Computed values

formula	symmetry	method	result
MnPd2Zn	I4/mmm	DFT-r2SCAN	r.m.s. velocity on the Fermi surface 6.70 10⁵ m/s
Mg(ClO2)2	P-1	derived from perturbation theory for the dielectric response (r2SCAN)	birefringence in the layer plane 0.243
NaLi2Sb	F-43m	DFT-r2SCAN	E_form -0.58 eV per atom
AgZnAuI4	I-4	DFT-HSE06	computed bandgap energy 2.64 eV
BaHfCl6	P-31c	r2SCAN+rVV10	average volume per atom 30.7 Å³ per atom
CuSe2	Pa-3	DFT-r2SCAN	magnetic moment per atom 0.00 Bohr magnetons per atom
BeICl	C2/c	rev-vdW-DF2	computed minimum direct band gap 4.09 eV
CaBe2N2	I4/mcm	DFT-r2SCAN	electron DOS mass 0.90 m0; smallest principal value of the conduction-band effective mass tensor 0.34 m0; largest principal value of the conduction-band effective mass tensor 0.74 m0; energy separation to the next conduction band at the CBM 2.59 eV; hole density-of-states effective mass 4.71 m0; hole effective mass in the lightest direction 1.82 m0
Li3AgCr2O8	P-4	DFT-r2SCAN	magnetic moment per atom 0.00 Bohr magnetons per atom
LiLuTe2	P3m1	r2SCAN, of the electrons alone, at long wavelengths	birefringence Δn 0.405; real part of the refractive index 2.546
Tl2Cu2TiS4	P42/mcm	DFT-r2SCAN	mass density 5.92 g/cm3; energy relative to the most stable decomposition products -45 meV/atom; cohesive energy per atom 4.00 eV per atom
NaLiHgS2	P3m1	DFT-r2SCAN	hole effective mass in the heaviest direction 2.25 m0; VB1–VB2 splitting at the VBM 0.00 eV; minimum direct CB1–CB2 splitting near the CBM 3.70 eV; smallest energy separation to the next band among states near the valence band maximum 0.00 eV; magnitude of the exchange splitting of the conduction band edge 0.00 eV; depth of the highest opposite-spin valence state below the valence band maximum 0.00 eV